Simulation summary

2H-MoSe2 (space group P63/mmc), Pd on Mo's site by r2SCAN+rVV10 with HSE06 band edges => zero-phonon line energy E_ZPL for capture of an electron by the defect with charge 0 0.71 eV, Franck–Condon shift for electron capture at charge 0 0.10 eV, mean energy of the phonons coupled to electron capture by a center of charge 0 20 meV, HR factor S, lower limit (e⁻ capture, charge state 0) 5.0, configuration-coordinate crossing-point barrier for electron capture by the 0 charge state 0.91 eV, PL FWHM (300 K, electron capture, initial charge 0) 0.17 eV
luzonite AlAs4Ga3 (space group P-43m), nickel on the gallium site (NiGa), chemically ordered alloy by r2SCAN with HSE06 band edges (remark: this method missed its lab check on levels) => zero-phonon line energy E_ZPL for capture of an electron by the defect with charge 0 1.11 eV
Al3GaP4 (space group P-43m), silicon at an interstitial site (Si_i), chemically ordered alloy by r2SCAN with HSE06 band edges (remark: a lower state may be missing) => ZPL position for hole capture by a center of charge 0 1.26 eV, reorganization energy for hole capture by the q = 0 defect 0.36 eV, ⟨ħω⟩ (h⁺ capture, initial q = 0) 34 meV, classical barrier ΔEb for non-radiative hole capture in the 0 charge state 0.56 eV, emission linewidth at 300 K for hole capture by the 0 charge state 0.34 eV
Ge4S3Se (space group P-1), scandium on the germanium site (ScGe), atomically ordered alloy, substitution at the 2i Wyckoff site, 3 neighbouring S atoms, average site–S distance 2.44 Å by HSE06 hybrid DFT (remark: this method missed its lab check on levels) => ZPL position for hole capture by a center of charge 0 1.27 eV, reorganization energy for hole capture by the q = 0 defect 0.17 eV, ⟨ħω⟩ (h⁺ capture, initial q = 0) 33 meV, classical barrier ΔEb for non-radiative hole capture in the 0 charge state 1.74 eV, PL band maximum ħω_max for radiative capture of a VBM hole in charge state 0 1.09 eV, emission linewidth at 300 K for hole capture by the 0 charge state 0.24 eV
zinc-blende SZn, germanium on the sulfur site (GeS) by r2SCAN with HSE06 band edges (remark: may be too deep) => zero-phonon line energy E_ZPL for capture of an electron by the defect with charge +1 2.17 eV, Franck–Condon shift for electron capture at charge +1 0.52 eV, mean energy of the phonons coupled to electron capture by a center of charge +1 24 meV, HR factor S, lower limit (e⁻ capture, charge state +1) 21.3, configuration-coordinate crossing-point barrier for electron capture by the +1 charge state 1.30 eV, PL FWHM (300 K, electron capture, initial charge +1) 0.40 eV
wurtzite InN (space group P63mc), interstitial Pt by DD-RSH-CAM (remark: an unsure finite-size correction; a lower state may be missing; this method missed its lab check on levels) => zero-phonon line energy E_ZPL for capture of an electron by the defect with charge +2 0.34 eV, Franck–Condon shift for electron capture at charge +2 0.88 eV, mean energy of the phonons coupled to electron capture by a center of charge +2 53 meV, configuration-coordinate crossing-point barrier for electron capture by the +2 charge state 0.08 eV
cubic La2O3 (space group Ia-3), boron on the oxygen site (BO) by DD-RSH-CAM (remark: an unsure finite-size correction) => ZPL position for hole capture by a center of charge +4 3.38 eV, reorganization energy for hole capture by the q = +4 defect 0.76 eV, ⟨ħω⟩ (h⁺ capture, initial q = +4) 51 meV, Huang–Rhys factor S (lower bound, hole capture, q = +4) 14.9, classical barrier ΔEb for non-radiative hole capture in the +4 charge state 2.26 eV, PL band maximum ħω_max for radiative capture of a VBM hole in charge state +4 2.62 eV
AlGa3P4 (space group P-43m), antimony on the aluminum site (SbAl), chemically ordered alloy by HSE06 hybrid DFT => ZPL position for hole capture by a center of charge +1 1.23 eV, reorganization energy for hole capture by the q = +1 defect 0.27 eV, ⟨ħω⟩ (h⁺ capture, initial q = +1) 37 meV, Huang–Rhys factor S (lower bound, hole capture, q = +1) 7.4, classical barrier ΔEb for non-radiative hole capture in the +1 charge state 0.83 eV, PL band maximum ħω_max for radiative capture of a VBM hole in charge state +1 0.96 eV
Al7BN8 (space group Cm), argon at an interstitial site (Ar_i), chemically ordered alloy by r2SCAN with HSE06 band edges (remark: the carriers may be the host's own; a lower state may be missing) => ZPL position for hole capture by a center of charge -1 3.83 eV, reorganization energy for hole capture by the q = -1 defect 1.89 eV, ⟨ħω⟩ (h⁺ capture, initial q = -1) 66 meV, classical barrier ΔEb for non-radiative hole capture in the -1 charge state 0.50 eV, emission linewidth at 300 K for hole capture by the -1 charge state 0.90 eV
HfO4Zr (space group P-1), gold at an interstitial site (Au_i), chemically ordered alloy by r2SCAN with HSE06 band edges (remark: a lower state may be missing; the carriers may be the host's own; an unsure finite-size correction) => zero-phonon line energy E_ZPL for capture of an electron by the defect with charge +3 3.24 eV, Franck–Condon shift for electron capture at charge +3 1.22 eV, mean energy of the phonons coupled to electron capture by a center of charge +3 73 meV, HR factor S, lower limit (e⁻ capture, charge state +3) 16.7, configuration-coordinate crossing-point barrier for electron capture by the +3 charge state 0.83 eV, PL FWHM (300 K, electron capture, initial charge +3) 0.75 eV
AlAs8Ga7 (space group F-43m), vanadium on the aluminum site, chemically ordered alloy by HSE06 hybrid DFT (remark: this method missed its lab check on levels) => ZPL position for hole capture by a center of charge -1 1.33 eV, reorganization energy for hole capture by the q = -1 defect 0.16 eV, ⟨ħω⟩ (h⁺ capture, initial q = -1) 22 meV, Huang–Rhys factor S (lower bound, hole capture, q = -1) 7.1, classical barrier ΔEb for non-radiative hole capture in the -1 charge state 2.21 eV, PL band maximum ħω_max for radiative capture of a VBM hole in charge state -1 1.17 eV
MgZnSe2 (space group P-4m2), interstitial N, an ordered alloy by DD-RSH-CAM (remark: a lower state may be missing; this method missed its lab check on levels) => ZPL position for hole capture by a center of charge -1 2.18 eV, reorganization energy for hole capture by the q = -1 defect 0.94 eV, ⟨ħω⟩ (h⁺ capture, initial q = -1) 40 meV, classical barrier ΔEb for non-radiative hole capture in the -1 charge state 0.41 eV, PL band maximum ħω_max for radiative capture of a VBM hole in charge state -1 1.24 eV, emission linewidth at 300 K for hole capture by the -1 charge state 0.57 eV
Mg3CdTe4 (space group P-43m), vanadium (V, which isn't a vacancy) on Mg's site, an ordered alloy by r2SCAN+rVV10 with HSE06 band edges (remark: this method missed its lab check on levels) => zero-phonon line energy E_ZPL for capture of an electron by the defect with charge +1 1.50 eV, Franck–Condon shift for electron capture at charge +1 0.31 eV, mean energy of the phonons coupled to electron capture by a center of charge +1 21 meV, HR factor S, lower limit (e⁻ capture, charge state +1) 14.8, configuration-coordinate crossing-point barrier for electron capture by the +1 charge state 1.14 eV, PL FWHM (300 K, electron capture, initial charge +1) 0.31 eV
B3 AlP, palladium on the aluminum site (PdAl) by HSE06 hybrid DFT => zero-phonon line energy E_ZPL for capture of an electron by the defect with charge 0 1.21 eV, Franck–Condon shift for electron capture at charge 0 0.19 eV, mean energy of the phonons coupled to electron capture by a center of charge 0 44 meV, HR factor S, lower limit (e⁻ capture, charge state 0) 4.4, configuration-coordinate crossing-point barrier for electron capture by the 0 charge state 1.33 eV, peak emission energy Eem for electron capture at charge 0 (if radiative) 1.01 eV
rutile F2Mg (space group P42/mnm), niobium on the magnesium site (NbMg) by HSE06 hybrid DFT => zero-phonon line energy E_ZPL for capture of an electron by the defect with charge +2 5.32 eV, Franck–Condon shift for electron capture at charge +2 1.70 eV, mean energy of the phonons coupled to electron capture by a center of charge +2 73 meV, HR factor S, lower limit (e⁻ capture, charge state +2) 23.3, configuration-coordinate crossing-point barrier for electron capture by the +2 charge state 1.93 eV, peak emission energy Eem for electron capture at charge +2 (if radiative) 3.62 eV
InAlP2 (space group P-4m2), vanadium (V, which isn't a vacancy) on Al's site by DD-RSH-CAM (remark: this method missed its lab check on levels) => ZPL position for hole capture by a center of charge -1 1.45 eV, reorganization energy for hole capture by the q = -1 defect 0.28 eV, ⟨ħω⟩ (h⁺ capture, initial q = -1) 33 meV, Huang–Rhys factor S (lower bound, hole capture, q = -1) 8.3, classical barrier ΔEb for non-radiative hole capture in the -1 charge state 1.25 eV, PL band maximum ħω_max for radiative capture of a VBM hole in charge state -1 1.18 eV